{"formula": "monoclinic O8SiSn2Ti", "sg": "Pm, no. 6", "xc": "MACE-MPA-0 (machine-learned potential)", "remark": "doubtful: the cell and its end members may not have kept one structure", "ΔE_mix vs. Pmn21 SnSiO4 and Pmn21 SnTiO4 [meV atom⁻¹]": 6.210}